formula & system & functional & remark & average C-Mo distance in the surface bonds [angstrom] & average N-Mo distance in the surface bonds [angstrom] & average Bader charge on each molecule's largest adsorbed fragment [e] & Δμ$_z$ of the cell relative to the uninhibited surface, with z along the outward normal and positive meaning positive end outward [e Å] \\
\hline
clean Mo(110) & full inhibitor layer of pyrrole (bound by pyrrole → C4H4N* + ½ H2), 1.54 nm² supercell, coverage of 4.6 molecules/nm² & r2SCAN+rVV10 & the full layer is unfavourable at 200 °C and 100 Pa & 2.42 & 2.28 & -0.93 & 1.03 \\